First-principles data

| formula | symmetry | system | theory | calculated energy band gap [eV] |
|---|---|---|---|---|
| ordered ScAs0.5Sb0.5 | R-3m | - | HSEsol | 0.00 |
| Ba3Pd2Cu2 | C2/m | (010)-oriented surface, 4.4 Å film | HISS | 0.00 |
| W4TeS7 | Pm | - | r²SCAN+D3(BJ) | 0.00 |
| ordered TiGe0.5Si1.5 | Pmm2 | - | r²SCAN+D3(BJ)+SOC | 0.00 |